Calculated properties

GaAl2Sb3 (I-4m2) | PBEsol | lowest Γ-point phonon frequency excluding acoustic modes (imaginary reported as negative) 53.39 cm⁻¹
Ce3TiO8 (P4/mmm, tetragonal) | MACE-MPA-0 (machine-learned potential) | ΔH_f -3.36 eV per atom
Co2Ag (P-3m1) | EAM (force field) | isotropic shear modulus μ (Hill approximation) 51.58 GPa | isotropic Young's modulus in the Voigt–Reuss–Hill (VRH) scheme 139.2 GPa | C11 238.4 GPa | C12 117.9 GPa | C13 103.9 GPa | C33 255.2 GPa
GaBN2 (P3m1, trigonal) | r²SCANh | computed smallest direct gap 4.586 eV
SiGe3 (P-4m2, tetragonal), +3.6% isotropic strain within the (001) plane | PBEsol | strain energy 22.83 meV atom⁻¹ | mean in-plane normal stress in the tension-positive convention 4.278 GPa
SnSi5N8 (Pm) | r2SCAN | CBM effective mass 0.53 m_e
alpha-Si3N4, uniaxial strain ε = +1% along [1-100] | PBEsol | average lateral strain -0.242 %
Y5Si3 (P6_3/mcm, hexagonal), uniaxial strain ε = -0.5% along [0001] | r2SCAN | volume 24.7 A^3/atom
Hg2Cd2O3Se (P4/mmm, tetragonal) | MACE-MPA-0 (machine-learned potential) | volume 17.5 A^3/atom
MgW2 (Fd-3m, cubic) | PBE | volume 18.3 A^3/atom
MoTiSe3Te, 2D sheet, at the lattice parameters of ZrTiSe3Te | WC | DOS near E_F (about ±0.2 eV) 0.700 states/eV per atom
V2InC (P6_3/mmc, hexagonal), -3% isotropic strain within the (0001) plane | PBEsol | computed bandgap energy 0.00 eV
Cs4PF (Pmn2_1, orthorhombic), +3% isotropic strain within the (001) plane | MACE-MPA-0 (machine-learned potential) (remark: doubtful: it relaxed to a cell whose proportions differ from the given one's by over 8%) | strain energy 7.966 meV atom⁻¹ | mean in-plane normal stress in the tension-positive convention 0.763 GPa
Co4NiSi10 (I4/m, tetragonal), -2.25% isotropic strain within the (001) plane | PET-OMat-S (machine-learned potential) | volume 12.7 A^3/atom
MgHgSeTe (Pmm2, orthorhombic) | PBE | CBM effective mass 0.06 m_e
CuInTe2 (R-3m, rhombohedral) | PBE | DOS near E_F (about ±0.2 eV) 0.595 states/eV per atom | mean Fermi speed 6.558 10⁵ m/s